Calculated properties

| Formula | Space group | Case | Method | Remark | Result |
|---|---|---|---|---|---|
| amorphous In-Ga-Zn oxide (In:Ga:Zn = 1:2:1) | - | Ga atom (bonded to 5 O; to 4 O without the defect; 3.10 Å from the defect) at interstitial H (charge -1; as a hydroxyl; nearest metals In at 2.7 Å, In at 2.9 Å, Ga at 3.1 Å, Ga at 3.2 Å and In at 3.2 Å) | r2SCAN | such values missed their lab check; a learned potential made the glass; metals trap two of the electrons, and in HSE06 such forms are almost never as stable as charge +1; includes a lasting rearrangement of the glass | quadrupole coupling C_Q of ⁷¹Ga 19.0 MHz; field-gradient asymmetry η 0.52 |
| HfZrO4 | Pc | W on Hf's site next to Y on Zr's site, polar orthorhombic phase, Hf and Zr in alternate (001) planes, charge -1, spin 1, about C1 symmetry, nucleus: Hf with 7 O at 2.05 to 2.24 Å, 3.52 Å from the atom with the most spin | DD-PBE0 on HSE06 geometries | - | net spin on the atom (in its Voronoi cell) 0.003 electrons |
| hydroxylated α-cristobalite SiO2(101) (4.9 OH/nm², single silanols) | - | etch step (*O)3SiF + HF(g) + H2O(g) → (*O)2SiF2 + *OH + H2O(g) (HF breaking the Si-O back bond, with H2O as the proton's relay; biaxially strained by +2%), in-plane cell area of 1.70 nm² | transition-state theory on HSE06-D3(BJ)//r²SCAN+rVV10 | r2SCAN+rVV10 missed its lab check on barriers; a higher saddle may lie on the way; a lower path may exist | log10 of the rate constant of crossing the barrier in s⁻¹ (from the adsorbed state, 25 °C) -10.8; log10 of the rate constant of crossing the barrier in s⁻¹ (from the adsorbed state, 250 °C) -1.4; log10 of the rate constant of crossing the barrier in s⁻¹ (from the adsorbed state, 600 °C) 3.5 |
| gaseous Ni(Me-amd)(SiH3) | - | Me-amd: N,N'-dimethylacetamidinate | ωB97M-V//ωB97X-D3(BJ) | the singlet is spin-contaminated, so the true gap may be twice this | energy of the singlet relative to the triplet 24.5 kJ/mol |
| hydrogen-terminated Ge(110) surface | - | reaction GaCl3(g) + H* → GaCl2* + HCl(g) (exchange with a surface group; the two bonds swap partners) at a surface Ge atom, surface supercell of 1.36 nm² | r²SCAN+rVV10 | - | zero-point correction to the activation barrier (from the adsorbed state) -0.09 eV; zero-point correction to the transition-state energy (relative to the separated reactants) -0.08 eV; zero-point correction to the adsorption energy before reaction 0.01 eV; zero-point correction to the reaction energy (from the separated reactants to the separated products) -0.03 eV |
| amorphous Ga-Zn oxide (Ga:Zn = 1:1) | - | O atom (bonded to 1 Ga and 3 Zn; 3.15 Å from the defect) at an O vacancy with one H 2.8 Å away (charge -1; as H on metal; the missing O was bonded to 2 Ga and 1 Zn; the metals nearest to the vacant site are Ga at 1.5 Å, Zn at 1.9 Å, Ga at 2.1 Å, Zn at 3.3 Å and Ga at 3.4 Å) | LAK on r²SCAN geometries | such values missed their lab check; a learned potential made the glass; metals trap two of the electrons | quadrupole coupling C_Q of ¹⁷O -3.61 MHz |
| amorphous indium-zinc oxide (5:1 In:Zn) | - | O atom (bonded to 3 In at 2.05 to 2.09 Å), sample 4, generated by quenching, no defect introduced | r²SCAN with semicore states | such values missed their lab check; a learned potential made the glass | quadrupole coupling C_Q of ¹⁷O 4.99 MHz |
| bare monoclinic ZrO2(-111) | - | C atom (bonded to 3 H and C; one of 2 alike) of intact adsorbed ZnEt2, coverage 0.75 per nm² | PBEsol ΔSCF on r²SCAN+rVV10 geometries | not checked against measurements | core-level C 1s binding-energy shift (relative to C bonded to 3 H and C in gaseous ZnEt2) -0.73 eV |
| CH3 adsorbed on Mo(110) precovered with 3.6 PF3 per nm² | - | 1.12 nm² cell | rev-vdW-DF2 | - | shortest bond from adsorbate C to surface Mo 2.29 Å; longest C-H bond length within the adsorbate 1.13 Å |
| one adsorbed Ag atom on an Au(100) substrate | - | - | transition-state theory on RPBE with r²SCAN+rVV10's prefactor | the same calculation in r2SCAN+rVV10 missed its lab check on barriers | rate per path of hopping in the easiest direction (25 °C) 72000 s⁻¹; rate per path of hopping in the easiest direction (100 °C) 2.4e+06 s⁻¹; rate per path of hopping in the easiest direction (250 °C) 1.3e+08 s⁻¹; rate per path of hopping in the easiest direction (400 °C) 1.2e+09 s⁻¹ |
| reaction Rh(acac)(cod)* → Rh(acac)* + cod* on Rh(111) precovered with 5.7 NH per nm² | - | 1.57 nm² cell, acac: acetylacetonate, cod: 1,5-cyclooctadiene | r²SCAN+rVV10//rev-vdW-DF2 | the same calculation in rev-vdW-DF2 missed its lab check on clean surfaces' barriers; any barrier to entering the layer is left out; only an estimate, as no saddle converged; the slab's lower magnetic state isn't used | energy of the transition state relative to the gas-phase reactant 0.40 eV |
| GaF3(01-12) (5-fold-coordinated site) | - | reaction Ga* + 3 F* + 3 SiBr4(g) → Ga vacancy + GaBr3(g) + 3 SiFBr3(g) at a top Ga atom (originally bonded to 5 F), cell area 2.01 nm² | rev-vdW-DF2//r²SCAN+rVV10 | r2SCAN+rVV10 missed its lab check on which materials etch | overall reaction energy per atom removed 0.76 eV |
| the reaction Ti(CH3)Cl3* → Ti(CH3)Cl2* + Cl* on Al-terminated γ-TiAl(110) precovered with 17.5 Al per nm² | - | 1.37 nm² cell | harmonic transition-state theory on rev-vdW-DF2 | this method missed its lab check on clean surfaces' barriers; DFT didn't follow the whole path; may be too fast, as any rise to the separated fragments isn't counted | log10 of the forward rate constant in s⁻¹ (200 °C) 11.5; log10 of the forward rate constant in s⁻¹ (300 °C) 11.7; log10 of the forward rate constant in s⁻¹ (400 °C) 11.8; log10 of the reaction probability per collision from the gas (300 °C) -0.6 |
| zinc-blende gallium(III) arsenide | F-43m, No. 216 | defect pair of B replacing Ga and an As vacancy, charge 0, spin 1/2, about Cs symmetry, nucleus: As with 4 Ga at 2.45 to 2.46 Å, 5.87 Å from the atom with the most spin, mean of 2 alike | HSE06 | this charge is never the stable one; the isotropic part lacks core polarization; in a test radical the isotropic part was over 25% off the all-electron value | isotropic ⁷⁵As hyperfine coupling a 80.9 MHz; axial ⁷⁵As hyperfine coupling b (A∥ = a + 2b) 5.97 MHz |
| Pd-doped Σ11 (113)[1-10] symmetric tilt grain boundary in fcc Ir | - | area per solute atom of 0.86 nm² | RPBE | only its sign in r2SCAN was checked against measurements | Rice-Wang change in the work of separation per solute atom (negative if embrittling) (solute at its most stable site on either fracture surface) -0.80 eV |
| H-terminated Si(100)-(2×1) (one H per dimer atom) | - | V atom (in Cl2OV; bonded to O and 2 Cl, and to Si of the surface) of the adsorbed product of the step Si-H* + VOCl3 → Si-VOCl2* + HCl, adsorption density 0.85 nm⁻² | r²SCAN ΔSCF on r²SCAN+rVV10 geometries | not checked against measurements; the product may have lower forms; less sure for a transition metal in a compound | initial-state part of the V 2p3/2 shift (relative to V bonded to O and 3 Cl in gaseous VOCl3) -1.47 eV |
| an extra Ar atom in amorphous WSi2 | - | in one cell, at the highest saddle of the easiest endless path, with nearby atoms W 2.53, Si 2.72, Si 2.76, W 2.78 Å away, without zero-point energy | PBEsol on rescaled r²SCAN geometries | not checked against measurements; for H in metallic glasses such barriers are mostly above the measured ones; a learned potential made the glass | activation energy of permeation (per atom, from Ar gas) 8.18 eV |
| Mo substituting for Cu at the (211) twin boundary in θ-CuAl2 | - | Cu substitutional site, 0.9 Å off the boundary plane, 1 solute/0.74 nm² | r2SCAN | not checked against measurements | segregation energy from a substitutional site in bulk CuAl2 (negative if bound) -0.54 eV |
| aqueous conversion of [RuO2(C2O4)(H2O)] (trigonal bipyramidal, triplet, ligand bound by 2 carboxyl O) to [RuO(C2O4)(OH)2] (trigonal bipyramidal, singlet, ligand bound by 2 carboxyl O) | - | balanced by liquid water; ligand, in any protonation state: oxalate | ωB97M-V/SMD//B3LYP-D4 with 12 explicit outer waters and a learned potential's vibrations | not checked against measurements; unsure by about 10 kJ/mol | standard Gibbs energy change at 25 °C 31.0 kJ/mol |
| a 5-layer stack of H-MoTe2 in AbA CaC AbA BcB CaC stacking | - | sites lettered from the bottom, anions in capitals | HSE06 on r²SCAN+rVV10 geometries | not checked against measurements | valence band maximum relative to the vacuum above (at K) -5.208 eV; share of the valence band maximum on layer 1 from the bottom 0.00 %; share of the valence band maximum on layer 2 from the bottom 0.00 %; share of the valence band maximum on layer 3 from the bottom 0.00 %; share of the valence band maximum on layer 4 from the bottom 1 %; share of the valence band maximum on layer 5 from the bottom 99 % |
| an O vacancy near the interface of amorphous Al2O3 on ZnO(11-20) | - | 0.8 Å into the amorphous Al2O3 from interface 2, at a site bonded to 2 Al + 1 Zn | r2SCAN | one site in one model; shallow levels aren't counted; includes a wider rearrangement of the stack; a lower structure may be missing | stable charge across the gap of ZnO 2 e |
| Al(111) with Pt in a quarter of its top layer | - | - | r²SCAN+rVV10 | the added element's arrangement is assumed | d-band centre of top-layer Pt relative to the Fermi level -3.41 eV |
| Si dangling bond with two Si and one O back bonds near the Si(001)/HfSiO4 interface | - | 0.7 Å into the Si from interface 1, the upper (001) face of Si against HfSiO4, total charge +1, reaction: Si-H + H in a bond of the channel → bare Si + H2 | r2SCAN | one path at one site in one model; the reactants have a lower arrangement; the same calculation in HSE06 missed its lab check | energy of the initial state relative to the neutral dangling bond alone, H2 in the gas and a hole at the valence edge of Si -0.29 eV |
| B at the Σ3 (112)[1-10] symmetric tilt grain boundary (coherent twin) in bcc W | - | solute coverage 1.36 atoms/nm² | RPBE | the same calculation in r2SCAN missed its lab check | segregation energy from its most stable site in bulk W (negative if bound) (most stable site) -1.54 eV |
| interstitial O near the Al2O3/Ga-terminated GaAs(001) interface | - | 2.4 Å into the GaAs from interface 2, the lower cation-terminated (001) face of GaAs against Al2O3, bonded to 1 As + 1 Ga at charge 0, bonded to 4 Ga at charge -2 | TASK | one site in one model; shallow levels aren't counted; its depth differs with its charge | stable charge with the Fermi level at the VBM of GaAs 0.00 e; stable charge with the Fermi level at the CBM of GaAs -2 e |
| gaseous Mo(NtBu)(OH) | - | name: (tert-butylimido)(hydroxo)molybdenum | G0W0@ωB97X-D3(BJ)//ωB97X-D3(BJ) | not checked against measurements | binding energy of occupied level 7 (counted from the highest, with levels of like energy grouped) 12.2 eV; binding energy of occupied level 8 (counted from the highest, with levels of like energy grouped) 12.2 eV; binding energy of occupied level 9 (counted from the highest, with levels of like energy grouped) 12.2 eV; binding energy of occupied level 10 (counted from the highest, with levels of like energy grouped) 13.1 eV; binding energy of occupied level 11 (counted from the highest, with levels of like energy grouped) 13.9 eV; binding energy of occupied level 12 (counted from the highest, with levels of like energy grouped) 15.1 eV |
| NiAl | Pm-3m | randomly placed Mg atoms on Al sites, 6.1 per 100 lattice sites, or 12% of the Al sites | PBEsol | - | root-mean-square displacement of the atoms from their lattice sites 0.05 Å; largest principal strain against the perfect crystal at equal volume (in any cell, uncertain by up to 2 points) 0.3 % |
| the aqueous cleavage of the Ge-O bond of GeF3-OSi(OH)3 (a cluster model of a silicate of Ge) by F⁻ | - | 3 further explicit waters, etchant at 1 mol/L, associative path | ωB97M-V/C-PCM//B3LYP-D4 | this method missed its lab check | Gibbs energy of the reactant complex relative to the separated reactants (25 °C) 11.3 kJ/mol; Gibbs energy of the first intermediate relative to the separated reactants (adduct, 25 °C) -88.8 kJ/mol; Gibbs energy of the second transition state relative to the separated reactants (Ge-O forms, 25 °C) -72.7 kJ/mol; Gibbs energy of the second intermediate relative to the separated reactants (adduct, 25 °C) -100.3 kJ/mol; Gibbs energy of the third transition state relative to the separated reactants (2 H transfers, 25 °C) -63.9 kJ/mol; Gibbs energy of the third intermediate relative to the separated reactants (adduct, 25 °C) -83.9 kJ/mol |
| bare hexagonal La2O3(0001) | - | ordered monolayer of the phosphonic acid C6H7O3P (R-PO(OH)2 → RPO3H* + H*, R = phenyl, H* on a surface anion), 2.99 molecules/nm², 2 per cell | rev-vdW-DF2 | this kind of calculation missed its lab check; protons moved, so the layer isn't quite the equation's product; includes a rearrangement of the surface | monolayer thickness (from the uncoated surface's top atom to the molecules', not counting H) 6.3 Å |
| β-Si3N4 (0001) surface with NH2 and NH coverages of 6.0 and 6.0 nm⁻², loaded with 5.3 nm⁻² HCl | - | one impact of a neutral 50 eV Ar atom, θ_i = 0°, aimed at a spot 0.1 Å from the highest-lying Si atom, trajectory line 1.22 Å from H lying 4.1 Å above the top and 0.33 Å from H lying 3.1 Å above the top, T = 0 K, depth counted down from the host's highest atom, negative above it | r²SCAN molecular dynamics | the total energy wasn't well conserved; one trajectory, not a mean | kinetic energy of the slab (at 24.3 fs) 17.74 eV; kinetic energy of the slab (at 30.1 fs) 23.20 eV; kinetic energy of the slab (at 63.2 fs) 19.82 eV; kinetic energy of the slab (at 150.1 fs) 20.48 eV; kinetic energy of the slab (at 273 fs) 14.31 eV; kinetic energy of the slab (at 379.4 fs) 11.88 eV |
| BN | F-43m | C on N's site next to Mg on B's site, charge +1, spin 1/2, about C1 symmetry, nucleus: N with 3 B at 1.50 to 1.52 Å and 1 Mg at 1.86 Å, 2.91 Å from the atom with the most spin | PBEsol on HSE06 geometries | probably depends on the cell's size | isotropic ¹⁴N hyperfine coupling a 1.02 MHz; axial ¹⁴N hyperfine coupling b (A∥ = a + 2b) 3.03 MHz; quadrupole coupling eQVzz/h of ¹⁴N -2.54 MHz; net spin on the atom (in its Voronoi cell) 0.052 electrons |
| gaseous CaH2 | - | name: calcium dihydride | G0W0@ωB97X-D3(BJ)//ωB97X-D3(BJ) | - | binding energy of occupied level 1 (counted from the highest, with levels of like energy grouped) 8.3 eV |